Computed values

Crystal; Space group; Case; Method; Remark; Result
ordered Hg0.25Mg0.75Te; Cm; -; DFT-PBEsol; -; hole eff. mass (directional harmonic avg.) 0.187 mₑ
Pt3AuSb8; R-3; (0001) surface, 3.8 Å film; DFT (r2SCAN); doubtful; N(E) within ~0.2 eV of EF 0.436 states/eV per atom
Sc3PdPt2Sn3; P-62m; -; MS2; -; formation enthalpy -1.05 eV atom⁻¹
Ag2CuIn4; C2/m; (110) slab, film thickness 8.1 Å; hybrid DFT (HSE06); -; work function 3.97 eV
Ba2HgPSb; P21/m; (010) slab, film thickness 11.7 Å; DFT-PBEsol; -; VBM depth below vacuum 3.72 eV
AgCa2; I4/mcm; neutral V_Ca, supercell of 24 atoms; hybrid DFT (HSE06); -; N(E) within ~0.4 eV of EF 0.614 states/eV per atom
Zn2PBr; I-42d; neutral Br vacancy, 32-atom cell, from the pure elements; DFT (LDA); doubtful: it includes the strain energy of another functional's geometry; formation energy E_f 4.03 eV
Au3O2Rb5; Pbam; -; DFT-PBEsol; -; calculated minimum direct band gap 0.810 eV